DFT results

Hf2VTe4 [C2/m, monoclinic]; r²SCAN+rVV10; volume: 26 Å³ per atom
TiTa2Se6 [C2/m]; r²SCAN+rVV10; volume: 23 Å³ per atom